Simulation summary

[one-shot HSE06 on r2SCAN+rVV10 orbitals and geometries] isolated slab with 6 metal-atom layers built from bulk ferroelectric Pca21 Hf₀.₅Zr₀.₅O₂ in the (001) orientation, polar axis c, Hf and Zr in alternate planes, with 2 × (O added as a peroxide) on each face per 26 Å² cell, faces named by its polarization as cut (remark: not checked against measurements): energy of the parent bulk crystal relative to the bulk monoclinic (P21/c) phase = 66.7 meV per cation
[LDA on r2SCAN+rVV10 geometries] isolated slab with 5 metal-atom layers built from bulk ferroelectric Pca21 ZrO₂ in the (100) orientation, polar axis c, bare (remark: not checked against measurements): energy of the parent bulk crystal relative to the bulk monoclinic (P21/c) phase = 40.1 meV per cation
[one-shot HSE06 on r2SCAN+rVV10 orbitals and geometries] substrate-free HfO₂ film 6 cation layers thick, cut parallel to the (110) plane of the tetragonal P42/nmc crystal, indexed on a 3.6 × 3.6 × 5.2 Å cell, with 1 HF taken up on each face per 26 Å² cell (remark: not checked against measurements): energy of the parent bulk crystal relative to the bulk monoclinic (P21/c) phase = 155.5 meV per cation